DFT results

RPBE predicts that ScAl$_2$As$_3$ (No. 187) has an electronic DOS in a window of about ±0.4 eV centered on the Fermi energy of 0.266 states/eV per atom. DFT-PBEsol predicts that a neutral H interstitial in Os (P63/mmc) (under +1.5% of biaxial strain in the (0001) plane, 36-atom cell) has an electronic DOS in a window of about ±0.4 eV centered on the Fermi energy of 0.560 states/eV per atom. DFT-r2SCAN predicts that TaWC$_2$ (No. 25) has an electronic DOS in a window of about ±0.4 eV centered on the Fermi energy of 0.563 states/eV per atom. AM05 gives YHfZr$_2$ (No. 25) an electronic DOS in a window of about ±0.4 eV centered on the Fermi energy of 1.039 states/eV per atom. DFT (LDA) gives a neutral vacant N site (Va$_{\mathrm{N}}$) (site 1 of 2) in Ti$_5$CN$_4$ (No. 12) (supercell of 30 atoms) an electronic DOS in a window of about ±0.4 eV centered on the Fermi energy of 0.355 states/eV per atom. DFT-PBE predicts that W$_2$MoN$_3$ (No. 155) has an electronic DOS in a window of about ±0.4 eV centered on the Fermi energy of 0.536 states/eV per atom. DFT-PBEsol predicts that a neutral vacant Al site (Va$_{\mathrm{Al}}$) in a sheet of AlSb (supercell of 36 atoms) has an electronic DOS in a window of about ±0.4 eV centered on the Fermi energy of 0.509 states/eV per atom. DFT-PBE gives a neutral vacant Hf site (Va$_{\mathrm{Hf}}$) (next to 3 C and 3 N) in Hf$_3$CN$_2$ (No. 164) (+0.8% equibiaxial strain in (0001) ∥ cubic {111}, supercell size: 24 atoms) an electronic DOS in a window of about ±0.4 eV centered on the Fermi energy of 0.164 states/eV per atom.